Computed values

formula	case	method	remark	result
bilayer of GaSe-type In2SeTe (Se-In-In-Te from the bottom) in AbbA BccB stacking	sites lettered from the bottom, anions in capitals	r²SCAN+rVV10	not checked against measurements	electrostatic potential jump from the vacuum below to the vacuum above 496.5 mV; electron transfer from the bottom layer to the top layer 2.56 ×10¹² cm⁻²
a 6-layer stack of WSe2 in AbA BcB CaC BcB CaC BcB stacking	sites lettered from the bottom, anions in capitals	HSE06-D3(BJ) on r²SCAN+rVV10 geometries	not checked against measurements	electrostatic potential jump from the vacuum below to the vacuum above -46.3 mV; out-of-plane 2D polarization (positive upward) -0.410 pC/m
antiparallel bilayer of GaSe-type AlSe on GaSe in AbbA BaaB stacking	sites lettered from the bottom, anions in capitals, strained to a common lattice	HSE06-D3(BJ) on r²SCAN+rVV10 geometries	not checked against measurements	electrostatic potential jump from the vacuum below to the vacuum above 17.7 mV